Simulation summary

## orthorhombic Sc2W3O12
DFT-r2SCAN results
atomisation energy per atom including spin-orbit effects: 6.60 eV/atom

## Ca2ZnWN4 [Pmn21]
DFT-r2SCAN results
atomisation energy per atom including spin-orbit effects: 5.00 eV/atom

## KNaTa2O6 [P4/mmm, no. 123]
DFT-r2SCAN results
atomisation energy per atom including spin-orbit effects: 6.30 eV/atom

## Na3IrF6 [P21/c, no. 14]
DFT-r2SCAN results
atomisation energy per atom including spin-orbit effects: 3.97 eV/atom

## Rb2PtS2 [Cmc21, no. 36]
r²SCAN+rVV10 results
atomisation energy per atom including spin-orbit effects: 3.73 eV/atom

## RbHfTiN3 [Cmcm, no. 63]
DFT-r2SCAN results
atomisation energy per atom including spin-orbit effects: 5.74 eV/atom

## Li4YTaO6 [C2, no. 5]
DFT-r2SCAN results
atomisation energy per atom including spin-orbit effects: 5.73 eV/atom

## LiTaO3 [P-1, no. 2]
DFT-r2SCAN results
atomisation energy per atom including spin-orbit effects: 6.40 eV/atom